DFT results

## BaSrAu4(11-20) surface [P6/mmm], t_film = 9.5 Å
r2SCAN results
remark: doubtful
work function φ: 3.26 eV

## Sc6IrSb2(10-10) surface [P-62m], t_film = 19.8 Å
HSE12 results
work function φ: 3.11 eV

## HgCd2(001) surface [I4/mmm], t_film = 8.7 Å
PBEsol results
work function φ: 3.80 eV

## NbVC(010) surface [C2/m], t_film = 7.5 Å
HSE06 results
work function φ: 3.36 eV